DFT results

- La2WO6 (space group Pmn21), -0.75% biaxial strain in the (001) plane: r2SCAN (remark: without LO-TO splitting) highest zone-center phonon frequency 892 cm⁻¹
- FeCoPtPd (space group Pmmm): MACE-MPA-0 (machine-learned potential) (remark: without LO-TO splitting) highest zone-center phonon frequency 200 cm⁻¹
- Co9AgSn2 (space group P-3m1): MACE-MPA-0 (machine-learned potential) (remark: without LO-TO splitting) highest zone-center phonon frequency 217 cm⁻¹
- PbCaSn2O6 (space group P4/mmm): AM05 (remark: without LO-TO splitting) highest zone-center phonon frequency 800 cm⁻¹